formula  symmetry  method  Hf-5d N(EF) per eV per Hf atom  Ga-4s N(EF) per eV per Ga atom  Ga-4p N(EF) per eV per Ga atom  Sb-5s N(EF) per eV per Sb atom  Sb-5p N(EF) per eV per Sb atom
Ga2 Hf5 Sb1  I4/mcm  r2SCAN  1.18  0.012  0.25  0.012  0.078